DFT results

1. amorphous SiO2 film surface with an areal OH density of 4.1/nm², reaction [C6H14Si]H* + RuO4 → [C6H14Si]ORuO2(OH)* at a full inhibitor layer of butyl(dimethylamino)dimethylsilane (bound by SiMe2(nBu)(NMe2) + H* → SiC6H15* + C2H7N; 2.1 per nm²), less one molecule per cell,, lateral cell area 1.45 nm², under 10 Pa of gas: transition-state theory on rev-vdW-DF2//r2SCAN+rVV10 (remark: not checked against measurements; one patch of a glass that a learned potential made; the slab has a lower form; with estimated vibrations) log10(net TOF / s⁻¹) at 150 °C, without competing reactions -6.6, log10(net TOF / s⁻¹) at 250 °C, without competing reactions -5.5, log10(net TOF / s⁻¹) at 350 °C, without competing reactions -6.2
2. the reaction Ru(dmbd)(CO)3* → Ru(dmbd)(CO)2* + CO* on Ru(0001) precovered with 7.5 O per nm², 1.59 nm² cell, dmbd: 2,3-dimethylbutadiene: optB88-vdW//rev-vdW-DF2 (remark: the same calculation in rev-vdW-DF2 missed its lab check on clean surfaces' barriers) saddle-point energy with respect to the gaseous reactant -2.07 eV, ETS(covered) − ETS(clean), both relative to the gas phase 1.29 eV
3. uncovered TiN(100) vs. amorphous Si3N4 functionalized with NH2 at 4.3/nm² and NH at 4.3/nm², initial uptake of bis(ethylcyclopentadienyl)ruthenium after the inhibitor 1,2,4-triazole (100 Pa; a layer with a one-molecule gap in each cell wherever it stays), P_prec = 10 Pa: transition-state theory on optB88-vdW//r2SCAN+rVV10 (no better than guessing on published processes) (remark: r2SCAN+rVV10 missed its lab check on sticking probabilities; first steps on ideal surfaces, not a film's selectivity; one patch of a glass that a learned potential made; the slab has a lower form; this approach missed its lab check on selectivity; uptake on Si3N4 is rough; uptake on TiN(100) may be too low) log₁₀ of the uptake selectivity ratio, TiN(100) over Si3N4, at 150 °C -39.3, log₁₀ of the uptake selectivity ratio, TiN(100) over Si3N4, at 250 °C -31.7, log₁₀ of the uptake selectivity ratio, TiN(100) over Si3N4, at 350 °C -22.9
4. β-ZrF4(100) with one extra ZrF4 unit, reaction Zr(CH3)2* + 2 F* → ZrF2(CH3)2(g) at the added Zr atom (originally bonded to 6 F), 1.54 nm² slab cell: r2SCAN+rVV10 (remark: not checked against measurements) energy cost of releasing the etch product from the surface into the gas phase 2.08 eV
5. Si3N4/Al0.25Ga0.75N stack with interfaces on the polar Al0.25Ga0.75N faces, N atom (bonded to 3 Si at 1.65 to 1.76 Å; 3.0 Å from the defect's centre; 5.5 Å into the amorphous Si3N4 from the interface at the metal face (0001) of Al0.25Ga0.75N) at an N vacancy (charge +1; 3.4 Å into the amorphous Si3N4 from the interface at the metal face (0001) of Al0.25Ga0.75N) in a stack: HSE06 ΔSCF (remark: atoms' shifts narrowly missed their lab check; one small model of the interface) change in the same atom's N 1s binding energy on introducing the defect 0.07 eV
6. LuSi [Cmcm], Lu vacancy: r2SCAN meta-GGA (remark: not checked against measurements) pressure derivative of the migration enthalpy, ∂Hm/∂p, for hops along b 11.5 Å3, harmonic transition state theory (hTST) attempt frequency for jumps along b 14 THz, magnitude of the imaginary frequency at the saddle point along b 2.5 THz
7. Ni2Al3 [P-3m1], interstitial Cu: PBEsol + defect scattering theory (remark: not checked against measurements) orientationally averaged specific residual resistivity (dilute limit) 3.05 μΩ cm per at.%
8. gaseous SbHCl2, name: dichlorohydridoantimony: ωB97X-D3(BJ) zero-point energy 0.262 eV